Calculated properties

SiO2/Si(001) interface at a compressive biaxial strain of 1.5%, Si atom (bonded to 1 H at 1.46 Å, 2 O at 1.62 to 1.76 Å and 1 Si at 2.31 Å; bonded to the added H; 0.2 Å into the Si from the interface) at interstitial H (charge +1; 0.5 Å into the amorphous SiO2 from the interface) in a stack by r2SCAN ΔSCF on HSE06 geometries (remark: atoms' shifts narrowly missed their lab check; one small model of the interface; includes a wider rearrangement of the stack; the frozen core made Si's shifts 12% too large in test molecules) -> Si 2p XPS chemical shift from the mean binding energy inside the defect-free silicon 2.93 eV
the gas-phase dissociative ionization e⁻ + VMe → V + CH3⁺ + 2 e⁻ by r2SCAN-D4//ωB97X-D3(BJ) (remark: not checked against measurements; a ground state's spin is unsure) -> thermodynamic threshold (T = 0 K) 12.88 eV
amorphous InGaZnO4 (cooled at 3 K/ps), Zn atom (with a share of the trapped electrons; neighbours O at 2.07, 2.12 and 2.16 Å; nearest metal Ga at 2.61 Å; 1.68 Å from the defect) at an O vacancy holding one H (charge -1; as H on metal; the missing O was bonded to 2 Ga and 1 Zn; nearest metals Ga at 1.6 Å, Zn at 1.7 Å, Ga at 2.1 Å, Ga at 3.1 Å and Zn at 3.5 Å) by LAK on r2SCAN geometries (remark: such values missed their lab check; a learned potential made the glass; it may ionize in a larger cell; metals trap two of the electrons, and in HSE06 such forms are almost never as stable as charge +1; the sign means little, as η is near 1) -> ⁶⁷Zn NQCC (C_Q) -17.1 MHz, asymmetry ηQ of the quadrupole coupling tensor 0.90
halfway point of 1/6[11-2] slip on the (111) plane in random fcc Ag0.917Cu0.083, solute atoms not allowed to segregate by PBEsol on r2SCAN geometries (remark: not checked against measurements) -> γ_GSF 113 mJ/m²
gas-phase electron-impact dissociative ionization e + SnH2Br2 → SnHBr2⁺ + H + 2e by CCSD(T)//ωB97X-D3(BJ) (remark: not checked against measurements) -> thermodynamic threshold (T = 0 K) 10.96 eV
Ce-doped polar orthorhombic Hf0.5Zr0.5O2 (Pca2₁) with Ce on 12.5% of cation sites, zero stress, one Hf14Zr14Ce4O64 SQS supercell, best unconstrained minimum-energy path found for switching 32 f.u. by DFT (LDA) (remark: not checked against measurements; may be too low; the saddle is unconfirmed) -> polarization switching barrier 28.0 meV per formula unit
GaN, point defect Ge_N, charge 0, spin 1/2, about C1 symmetry, nucleus: Ga with 3 N at 1.95 Å and 1 Ge at 2.24 Å, 2.24 Å from the atom with the most spin by DD-PBE0 on HSE06 geometries (remark: the isotropic part lacks core polarization) -> ⁶⁹Ga isotropic hyperfine coupling -64.3 MHz, anisotropic part (A∥ − a_iso)/2 of the ⁶⁹Ga hyperfine interaction -1.81 MHz
the fcc Al(111) / 3.2 O atoms per nm² / fcc Al(111) junction, listed from the bottom up, close-packed rows parallel, the two leads aligned by PBEsol + Landauer transport (remark: the same calculation in r2SCAN missed its lab check on sharp joins of pure metals; an idealized interface) -> resistance–area product (RA) 0.226 fΩ m², average electron reflection coefficient 25.0 %, Landauer conductance per unit cross-sectional area 1.107 ×10¹⁵ S/m²
ZrO2:Gd (Pca2₁, 6.25% cation-site substitution, 1.56% of O sites vacant for charge balance), biaxially strained (-1%) (001) film, single Zr30Gd2O63 SQS, coherent polarization reversal by exchange of the polar and nonpolar spacer layers by DFT-PBEsol (remark: not checked against measurements) -> polarization switching barrier 23.1 meV per formula unit, energy difference between the reversed and initial states at fixed dopant positions 10.6 meV per formula unit, ½ΔP on switching, c-axis component 50.7 μC/cm²
α-quartz SiO2, N_O–V_O, charge-state-specific ground-state geometry by DFT (r2SCAN) (remark: not checked against measurements) -> lowest eigenvalue of the elastic dipole tensor in charge state -1, with the Fermi level at the VBM (positive for lattice expansion) -5.4 eV, intermediate principal double-force moment of the defect (elastic dipole, positive = expansive), charge -1, Fermi level at the top of the valence band 0.7 eV, largest principal value of the elastic dipole tensor in charge state -1 with the Fermi level at the VBM (positive for lattice expansion) 3.3 eV
a-InGaZnO (In:Ga:Zn = 3:2:1), O atom (bonded to 3 In and 1 Ga at 2.00 to 2.23 Å), undefected host, quenched structure no. 2 by HSE06 on r2SCAN geometries (remark: such values missed their lab check; a learned potential made the glass) -> ¹⁷O QCC (C_Q) -2.53 MHz
interstitial O in amorphous In-Ga-Zn oxide (In:Ga:Zn = 4:1:1) by DD-PBE0 (remark: a learned potential made the glass; not checked against measurements, and a related check on crystals missed) -> spread (1σ) of the 0/-2 defect transition level over sites 0.25 eV, standard deviation σ of the site-resolved (0/-2) charge-state transition levels referenced to the valence-band maximum 0.23 eV